cubic Cr1 V2 W1 [Fm3̄m, no. 225]
functional: r2SCAN
average Bader volume of V: 10.7 Å³
average Bader volume of W: 20.3 Å³
average Bader volume of Cr: 12.8 Å³

trigonal Cl3 In1 K1 [P3̄, no. 147]
functional: r2SCAN+rVV10
shortest In–Cl distance: 2.46 Å
shortest K–Cl distance: 3.10 Å

tetragonal Cr1 Er1 O4 [I4₁/a, no. 88]
functional: r2SCAN+U
Pugh's ductility index (B/G): 2.54
longitudinal speed of sound: 6.08 km/s
transverse sound velocity: 3.09 km/s
mean sound speed: 3.46 km/s
characteristic Debye temperature Θ: 458 K
minimum lattice thermal conductivity κ_min: 1.3 W/mK

cubic F19 Mg6 Sr4 [I23, no. 197]
functional: r2SCAN
DOS at the Fermi level: 0.067 per eV per atom

Ba2SrZn2P4 [C2/m]
functional: r2SCAN+rVV10
bulk elastic modulus: 56 GPa

tetragonal Mg2 Pt2 Sr1 [I4/mmm, no. 139]
functional: r2SCAN
remark: metallic, and in good metals electrons carry most of the heat
Pugh's ductility index (B/G): 2.47
longitudinal speed of sound: 3.81 km/s
transverse sound velocity: 1.96 km/s
mean sound speed: 2.19 km/s
characteristic Debye temperature Θ: 234 K
minimum lattice thermal conductivity κ_min: 0.55 W/mK

monoclinic Mg1 O9 V3 [C2/c, no. 15]
functional: r2SCAN
C11: 45.8 GPa
C12: 17.7 GPa
C13: 10.3 GPa
C22: 61.1 GPa
C23: 25.2 GPa
C33: 45.3 GPa

monoclinic C₁₄H₁₆N₂ [P2₁/c, no. 14]
functional: r2SCAN+rVV10
C11: 15.1 GPa
C12: 10.8 GPa
C13: 11.7 GPa
C22: 14.6 GPa
C23: 10.0 GPa
C33: 30.3 GPa

monoclinic La1 Pa1 Rb2 S4 [P2/m, no. 10]
functional: r2SCAN+rVV10
V_zz(La): 6.18 ×10²¹ V/m²
electric field gradient asymmetry η at the lanthanum nucleus: 0.29
La quadrupolar coupling magnitude: 30.8 MHz
highest pure quadrupole resonance frequency of lanthanum: 6.54 MHz

orthorhombic Ga1 In1 O1 Y4 [Cmcm, no. 63]
functional: r2SCAN
Ga quadrupolar coupling magnitude: 13.3 MHz
highest pure quadrupole resonance frequency of gallium: 6.83 MHz
V_zz(O): 3.41 ×10²¹ V/m²
electric field gradient asymmetry η at the oxygen nucleus: 0.01
O quadrupolar coupling magnitude: 2.11 MHz
highest pure quadrupole resonance frequency of oxygen: 0.634 MHz

rhombohedral Au2 Bi1 Te1 [R3̄m, no. 166]
functional: r2SCAN+rVV10
C11: 117 GPa
C12: 69.2 GPa
C13: 82.5 GPa
C33: 99.7 GPa
C44: 44.0 GPa
C14: 28.3 GPa

tetragonal Ca1 Ga1 Ge2 Pd1 [I4mm, no. 107]
functional: r2SCAN
average Bader volume of Ca: 14.6 Å³
average Bader volume of Pd: 22.7 Å³
average Bader volume of Ga: 19.4 Å³
average Bader volume of Ge: 21.1 Å³

Ruddlesden-Popper Sr3Cr2O7 [I4/mmm]
functional: r2SCAN+U
ΔH_f: -2.73 eV atom⁻¹

tetragonal Ba1 Ga1 Si1 Zn2 [I4mm, no. 107]
functional: r2SCAN
shear modulus G: 42.3 GPa
elastic modulus (E): 103 GPa
Poisson's ratio: 0.22
density: 5.76 g/cm3
incompressibility K: 60.3 GPa
universal anisotropy index (5G_V/G_R + K_V/K_R − 6): 0.47

orthorhombic B10 Ir1 La2 [Pbam, no. 55]
functional: r2SCAN
reflectance dip wavelength: 470 nm
reflectivity at the bottom of the spectral dip: 33 %

monoclinic N5 Sr2 W2 [C2/m, no. 12]
functional: r2SCAN
ΔH_f: -0.92 eV atom⁻¹